Compound & Case & Functional & Remark & Areal energy density of the domain wall [mJ/m²] & Wall-migration barrier for the entire wall advancing one step, each O staying in its own cation tetrahedron [mJ/m²] \\
\hline
180° polarization domain wall on the (100) plane of orthorhombic Hf$_{0.5}$Zr$_{0.5}$O$_2$ (space group No. 29, Pca2_1) & with the tetragonal pattern reversed and the polar layers shifted by half a cell, cations ordered in planes that alternate along c & r2SCAN meta-GGA & not checked against measurements; the cell's two walls differ & 818.1 & 290.0 \\